Calculated properties

At the rev-vdW-DF2 level, Pt2TiSe6 (P-3m1, No. 164) (at 6 GPa) shows an electronic DOS in a window of about ±0.2 eV centered on the Fermi energy of 0.286 states/eV per atom.
At the evGW@r2SCAN level, CdS (cadmium sulfide) (P4_2/mnm, No. 136) (-3.6% uniaxial strain along [110], other dimensions held) shows a calculated lowest direct band-gap energy E_dir of 2.635 eV. In experiments on unstrained CdS (P63mc), the band gap is 2.4 eV (bulk).
At the HSE06 level, SnTi2Sr3O9 (P-3m1, No. 164) shows a calculated electronic band gap of 4.15 eV.
According to r2SCAN+rVV10+SOC, Pb4As2ClBr (P2/m, No. 10) has a heat of formation of -0.51 eV/atom.
According to r²SCAN, Al2PtRh (Cmmm, No. 65) has a density of 10.57 g/cc, a mean NN distance of 2.626 angstrom, a cell parameter a of 5.753 angstrom, a lattice constant b of 6.510 angstrom, a c-axis length of 2.952 angstrom and a shortest interatomic distance involving Rh of 2.626 angstrom.
According to LDA, PCl2Br (P1) has a heat of formation of -0.77 eV/atom.
At the r²SCAN level, AlBP2 (P3m1, No. 156) (at 1.5 GPa) shows a V/N of 15.7 Å3/atom.
According to PET-OMat-S (machine-learned potential), Co4Ni2Al5In (I4/mmm) has a V/N of 12.4 Å3/atom.
At the PBEsol level, In2TeS (Pmn2_1, No. 31) shows a polycrystalline transverse sound velocity of 1.725 km s⁻¹ and a Debye temperature from elastic wave velocities of 189.2 K.
At the r2SCAN+D3(BJ) level, SeS3 (P1, No. 1) shows a V/N of 26.1 Å3/atom.
At the LDA level, Al2Se3 (aluminum selenide) (P3m1, No. 156) shows a calculated lowest direct band-gap energy E_dir of 1.783 eV. In experiments on Al2Se3 (defect wurtzite, P63mc), the band gap is 3.1 eV (300 K).
According to r2SCAN0, AuRb3C4N4 (R3c, No. 161) has a V/N of 22.2 Å3/atom.
According to rVV10, HfWMo2Te8 (C2) has a V/N of 27.6 Å3/atom.
At the evGW0@r2SCAN level, cristobalite-type boron arsenate shows a calculated electronic band gap of 8.37 eV.
At the LDA level, VTa2CN2 (Ama2, No. 40) shows an electronic DOS in a window of about ±0.4 eV centered on the Fermi energy of 0.304 states/eV per atom.
At the HSE06 level, Ga4In3PAs6 (Cm, No. 8) shows a calculated electronic band gap of 0.87 eV.